crystal  symmetry  system  method  energy relative to the unstrained cell [meV/atom]  mean in-plane stress, positive in tension [GPa]
InAlO₃  No. 194  +2% (101̄0) biaxial strain  r2SCAN meta-GGA  8.559  6.212
Sc3InN4  C2/m  +1% biaxial strain in the (001) plane  SevenNet-0 (machine-learned potential)  2.354  3.159